Crystal & Symmetry & Functional & Calculated smallest direct gap [eV] \\
\hline
SrAg$_{2}$Se$_{2}$ (strontium silver selenide) & P$\bar{3}$m1, trigonal & evGW0@PBEsol & 1.312 \\